Computed values

With DFT-PBEsol, we obtain for rhombohedral scandium zirconium phosphide ScZrP$_{2}$ in R$\bar{3}$m, no. 166 a formation energy of -1.54 eV atom⁻¹.